Task: estimate the LDA (VWN) result for SrMg2H6 (strontium magnesium hydride) [#162].
Answer: calculated band gap 2.5 eV